Relaxed structures from a DFT study of the aqueous cleavage of the Si-O bond of Si(OSiH3)(OH)2-OSiH3 (a cluster model of SiO2) by OH⁻; no further explicit waters

They can include metastable forms and fragments. Learned potentials proposed many of the starting structures.

The reactants' complex (9 H, 5 O and 3 Si atoms, charge -1, singlet), relaxed in B3LYP-D4 in a continuum of water:
17
pbc="F F F"
O -2.404 1.638 -0.844
Si -1.306 0.593 -0.174
O -2.015 -0.546 0.644
O -0.273 1.532 0.726
Si 1.282 1.561 1.247
O -0.359 0.039 -1.42
Si 0.497 -1.269 -1.916
O -0.363 -2.288 1.742
H -2.05 2.389 -1.343
H -0.992 -1.615 1.332
H 1.446 2.718 2.159
H 2.217 1.701 0.102
H 1.613 0.309 1.977
H 1.681 -1.477 -1.044
H -0.339 -2.495 -1.89
H 0.955 -1.021 -3.304
H 0.41 -1.769 2.006

The products' complex (9 H, 5 O and 3 Si atoms, charge -1, singlet), relaxed in B3LYP-D4 in a continuum of water:
17
pbc="F F F"
O -0.159 -0.284 2.997
Si -0.403 -0.755 1.419
O -1.995 -1.219 1.26
O -0.35 0.603 0.482
Si -1.276 1.653 -0.372
O 2.026 -1.535 -1.09
Si 1.94 -0.136 -1.937
O 0.672 -1.834 1.019
H -0.798 0.342 3.366
H -2.25 -2.057 1.674
H -2.207 2.373 0.534
H -2.071 0.943 -1.405
H -0.382 2.634 -1.029
H 2.362 1.046 -1.138
H 2.858 -0.265 -3.099
H 0.572 0.132 -2.459
H 1.459 -1.643 -0.222

An intermediate (9 H, 5 O and 3 Si atoms, charge -1, singlet), relaxed in B3LYP-D4 in a continuum of water:
17
pbc="F F F"
O -1.03 1.588 0.135
Si -0.162 0.135 0.044
O 0.481 -0.342 -1.45
O -1.657 -0.723 -0.327
Si -2.38 -1.18 -1.705
O 1.349 1 0.431
Si 2.458 0.887 1.61
O 0.054 -0.816 1.429
H -0.442 2.322 0.361
H 1.377 0.002 -1.572
H -3.786 -1.565 -1.4
H -1.731 -2.363 -2.337
H -2.426 -0.097 -2.727
H 3.513 1.909 1.364
H 1.9 1.151 2.967
H 3.134 -0.44 1.655
H -0.653 -1.469 1.523
